Task: estimate the LDA result for alpha-GaPO4 (space group P3_121, No. 152) (biaxial ε∥ = +2.4%, (0001) plane).
Answer: effective mass of electrons 0.55 m_e

Q: What does MACE-MPA-0 (machine-learned potential) give for ZrTa2N3 (space group C2/m, No. 12) (remark: without LO-TO splitting)?
A: The highest Γ-point phonon frequency is 548 1/cm.

Task: estimate the r²SCAN result for SnSi3O8 (space group P2/m, No. 10) (atomic ordering with Pm symmetry).
Answer: average volume per atom 8.8 Å^3/atom

Task: estimate the PBE+U result for Cu2InScO4 (space group P-3m1).
Answer: computed Eg 1.02 eV

Q: What does PBEsol give for 51R-SiC (-0.75% [0001] uniaxial strain)?
A: The strain energy Es is 0.978 meV/atom and the tension-positive uniaxial stress is -4.053 GPa.

Task: estimate the PBEsol result for a freestanding sheet of NbSSe (in-plane εxx = εyy = +2%).
Answer: mean nearest-neighbour distance 2.514 angstrom, out-of-plane distance between the outermost atoms 3.175 angstrom, shortest Nb nearest-neighbour distance 2.465 angstrom and d_max from Nb to its first coordination shell 2.611 angstrom

Task: estimate the HSE06@PBE result for MgCdZn2O4 (space group Pmm2, No. 25) (biaxial ε∥ = -3%, (100) plane).
Answer: computed smallest valence-to-conduction band gap at the same k-point 2.521 eV

Task: estimate the PBE result for PbSiGe2 (space group R3m) (+1.6% uniaxial strain along [0001]).
Answer: average lateral strain -0.328 %